Within ωB97M-V//PBE0-D3(BJ), the gas-phase reaction Ti(NH2)(OMe)3 → Ti(NH2)(OMe)2 + OMe (remark: not checked against measurements; unsure, as CCSD(T) disagrees) is found to have a bond dissociation enthalpy at 298 K of 374.1 kJ/mol, a Gibbs energy of reaction at 298 K and 1 bar of 324 kJ/mol, a Gibbs energy of reaction at 500 K and 1 bar of 288 kJ/mol and a Gibbs energy of reaction at 700 K and 1 bar of 252 kJ/mol. the gas-phase reaction GaMe2(nBu) → GaMe2 + nBu was studied in CCSD(T)//PBE0-D3(BJ) (remark: not checked against measurements), where its bond dissociation enthalpy at 298 K equals 307.4 kJ/mol. Within ωB97M-V//PBE0-D3(BJ), the gas-phase reaction In(NH2)2(NMe2) → In(NH2)(NMe2) + NH2 (remark: not checked against measurements) is found to have a bond dissociation enthalpy at 298 K of 302.9 kJ/mol, a Gibbs energy of reaction at 298 K and 1 bar of 255 kJ/mol, a Gibbs energy of reaction at 500 K and 1 bar of 222 kJ/mol and a Gibbs energy of reaction at 700 K and 1 bar of 189 kJ/mol. Within PBE0-D3(BJ), the gas-phase reaction Ti(iPr)(NMe2)3 → Ti(NMe2)3 + iPr is found to have a bond dissociation enthalpy at 298 K of 220.1 kJ/mol and a reaction entropy at 298 K and 1 bar of 194 J/(mol K). Within CCSD(T)//PBE0-D3(BJ), the gas-phase reaction TiCp2Br2 → TiCp2Br + Br is found to have a bond dissociation enthalpy at 298 K of 262.9 kJ/mol. Within ωB97M(2)//PBE0-D3(BJ), the gas-phase reaction FeCpI(CO)2 → FeCp(CO)2 + I (remark: far from the other functionals) is found to have a bond dissociation enthalpy at 298 K of 247.0 kJ/mol. Within r²SCAN-D4//PBE0-D3(BJ), the gas-phase reaction V(NtBu)F3 → V(NtBu)F2 + F is found to have a bond dissociation enthalpy at 298 K of 526.5 kJ/mol. Within ωB97M-V//PBE0-D3(BJ), the gas-phase reaction HfCl4 → HfCl3 + Cl (remark: not checked against measurements) is found to have a bond dissociation enthalpy at 298 K of 503.4 kJ/mol, a Gibbs energy of reaction at 298 K and 1 bar of 461 kJ/mol, a Gibbs energy of reaction at 500 K and 1 bar of 431 kJ/mol and a Gibbs energy of reaction at 700 K and 1 bar of 402 kJ/mol. the gas-phase reaction NiCp(allyl) → Ni(allyl) + Cp was studied in CCSD(T)//PBE0-D3(BJ) (remark: not checked against measurements; a large T1 diagnostic), where its bond dissociation enthalpy at 298 K equals 445.2 kJ/mol. the gas-phase reaction GaF → Ga + F was studied in CCSD(T)//PBE0-D3(BJ) (remark: not checked against measurements), where its bond dissociation enthalpy at 298 K equals 575.9 kJ/mol. the gas-phase reaction InCl3(OMe2) → InCl3 + Me2O was studied in ωB97M-V//PBE0-D3(BJ) (remark: this method missed its lab check), where its bond dissociation enthalpy at 298 K equals 100.0 kJ/mol, its Gibbs energy of reaction at 298 K and 1 bar equals 56 kJ/mol, its Gibbs energy of reaction at 500 K and 1 bar equals 25 kJ/mol and its Gibbs energy of reaction at 700 K and 1 bar equals -6 kJ/mol. the gas-phase reaction Pt(CO)3(PH3) → Pt(CO)3 + PH3 was studied in CCSD(T)//PBE0-D3(BJ) (remark: not checked against measurements), where its bond dissociation enthalpy at 298 K equals 58.4 kJ/mol. Within CCSD(T)//PBE0-D3(BJ), the gas-phase reaction Si(NMe2)3(OSiMe3) → Si(NMe2)3 + OSiMe3 (remark: not checked against measurements) is found to have a bond dissociation enthalpy at 298 K of 595.0 kJ/mol. the gas-phase reaction MoCl(OH)4 → Mo(OH)4 + Cl was studied in CCSD(T)//PBE0-D3(BJ), where its bond dissociation enthalpy at 298 K equals 315.1 kJ/mol. the gas-phase reaction SbMe2(iPr) → SbMe2 + iPr was studied in r²SCAN-D4//PBE0-D3(BJ), where its bond dissociation enthalpy at 298 K equals 196.8 kJ/mol. Within PBE0-D3(BJ), the gas-phase reaction Ag(MeCp) → Ag + MeCp (remark: not checked against measurements) is found to have a bond dissociation enthalpy at 298 K of 132.1 kJ/mol and a reaction entropy at 298 K and 1 bar of 122 J/(mol K).